Simulation summary

CoNiSi4 (P4/mmm), neutral Ni vacancy, 24-atom cell by optB86b-vdW => density of states within about 0.4 eV of the Fermi energy 0.240 states/eV per atom
Al₅Co₂ (P6₃/mmc) by TPSS (remark: doubtful: the average over energy may be far from the value at the Fermi level itself, and can even change the other way) => density of states within about 0.4 eV of the Fermi energy 0.280 states/eV per atom
MoW₂NbSe₈ (Pmm2), Te substitutional on Se (next to 2 Mo and 1 W), substituted fraction x = 1/16 by PBE+D3(BJ) (remark: doubtful) => density of states within about 0.4 eV of the Fermi energy 0.275 states/eV per atom
Hf4AgZnAl6 (C2/m) by DFT (PBE) => density of states within about 0.4 eV of the Fermi energy 0.560 states/eV per atom
YLi₂ (Fd3̄m), neutral O interstitial, 24-atom simulation cell by DFT (PBE) (remark: doubtful: the average over energy may be far from the value at the Fermi level itself, and can even change the other way) => density of states within about 0.4 eV of the Fermi energy 0.849 states/eV per atom
Ru₄NbTaTi₂ (R3̄m), Zr substitutional on Nb, substituted fraction x = 1/4 by DFT (r2SCAN) => density of states within about 0.4 eV of the Fermi energy 0.941 states/eV per atom
ScCsCl₃ (P6₃/mmc), neutral Sc vacancy defect, 30-atom simulation cell by PW91 (remark: doubtful: the average over energy may be far from the value at the Fermi level itself, and can even change the other way) => density of states within about 0.4 eV of the Fermi energy 0.172 states/eV per atom
NbTiO₄ (Pmma), Zr substitutional on Ti, substituted fraction x = 1/4 by DFT (PBEsol) => density of states within about 0.4 eV of the Fermi energy 0.585 states/eV per atom
MoWTi₂Te₈ (P3m1), Cl substitutional on Te (site 1 of 8), substituted fraction x = 1/24 by DFT (LDA) => density of states within about 0.4 eV of the Fermi energy 0.436 states/eV per atom
cubic rhenium trioxide (Pm3̄m), Ta substitutional on Re, x_Ta = 25% by DFT (PBEsol) => density of states within about 0.4 eV of the Fermi energy 0.189 states/eV per atom
W2C (Pbcn), neutral O interstitial, 24-atom cell by DFT (r2SCAN) => density of states within about 0.4 eV of the Fermi energy 0.433 states/eV per atom
beta-Ti3Au (Pm-3n), neutral Ti-on-Au antisite, 32-atom cell by rev-vdW-DF2 => density of states within about 0.4 eV of the Fermi energy 1.251 states/eV per atom
PtSn4 (Ccce) by DFT (LDA) => density of states within about 0.4 eV of the Fermi energy 0.390 states/eV per atom
NbTaN₂ (Pmm2) by DFT (LDA) => density of states within about 0.4 eV of the Fermi energy 0.099 states/eV per atom
Pt₄GeSi₃ (Pm), Al substitutional on Si (site 2 of 3), substituted fraction x = 1/12 by DFT (PBE) => density of states within about 0.4 eV of the Fermi energy 0.246 states/eV per atom
NiPdCoMn (Pmmm), Zn substitutional on Ni, x_Zn = 25% by DFT (r2SCAN) => density of states within about 0.4 eV of the Fermi energy 0.530 states/eV per atom, spin polarisation near the Fermi level -44.91 %, net μ_spin per cell 26.43 μB, maximum spin magnetic moment on a single atom 3.797 μB
VMoSTe₃ (P3m1) by DFT (LDA) => density of states within about 0.4 eV of the Fermi energy 0.485 states/eV per atom, spin polarisation near the Fermi level -21.29 %, maximum spin magnetic moment on a single atom 0.754 μB
W₂NbTaC₄ (P3m1), neutral Nb on the Ta site, 32-atom simulation cell by DFT (PBEsol) => density of states within about 0.4 eV of the Fermi energy 0.355 states/eV per atom
Zr₆C₂PN (R3) by rSCAN => density of states within about 0.4 eV of the Fermi energy 0.588 states/eV per atom
Mo3ReS8 (Pmm2), Br substituting for S (site 1 of 4), 6.25% Br by PBE+D3(BJ) => density of states within about 0.4 eV of the Fermi energy 0.365 states/eV per atom
BAlSb2 (R3m), neutral Al vacancy, 28-atom cell by DFT (r2SCAN) => density of states within about 0.4 eV of the Fermi energy 0.182 states/eV per atom
InLuLi₂ (Fm3̄m), neutral In vacancy defect, 32-atom simulation cell by DFT (PBE) => density of states within about 0.4 eV of the Fermi energy 0.394 states/eV per atom
AlGaNAs (P3m1) by DFT (PBE) => density of states within about 0.4 eV of the Fermi energy 0.143 states/eV per atom
Sc₂BC₂ (I4/mmm) by DFT (PBEsol) => density of states within about 0.4 eV of the Fermi energy 0.358 states/eV per atom
CSi₃ (P3m1), neutral C vacancy defect, 36-atom simulation cell by AM05 => density of states within about 0.4 eV of the Fermi energy 0.171 states/eV per atom
IrMoO5 (Amm2), neutral O vacancy (next to 1 Ir and 2 Mo), 28-atom cell by DFT (PBEsol) => density of states within about 0.4 eV of the Fermi energy 0.307 states/eV per atom
MoNbS₄ (P6̄m2), ε_biaxial = +3%, strain plane (0001) by r2SCAN+D3(BJ)+SOC (remark: doubtful) => density of states within about 0.4 eV of the Fermi energy 0.364 states/eV per atom
MnP-type PdGe (Pnma), neutral B interstitial, 32-atom cell by DFT (PBEsol) => density of states within about 0.4 eV of the Fermi energy 0.325 states/eV per atom
TiS (P63/mmc), Mo substituting for Ti, 1 in 18 by GFN1-xTB (tight binding) => density of states within about 0.4 eV of the Fermi energy 2.698 states/eV per atom
ReSnS₄ (P6̄m2), Se substitutional on S (next to 3 Re), substituted fraction x = 1/16 by DFT (LDA) => density of states within about 0.4 eV of the Fermi energy 0.353 states/eV per atom
InLi (Pm3̄m), neutral In on the Li site, 32-atom simulation cell by DFT (r2SCAN) => density of states within about 0.4 eV of the Fermi energy 0.293 states/eV per atom
Cd₆Ca₂SiGe (P4mm), In substitutional on Cd (next to 6 Cd, 1 Ge and 1 Si), x_In = 16.7% by DFT (r2SCAN) => density of states within about 0.4 eV of the Fermi energy 0.356 states/eV per atom